{"formula": "CrPt4V", "sg": "#47", "case": "uniaxially strained by +3% along [010]", "xc": "DFT (PBEsol)", "computed band-gap energy [eV]": 0.00}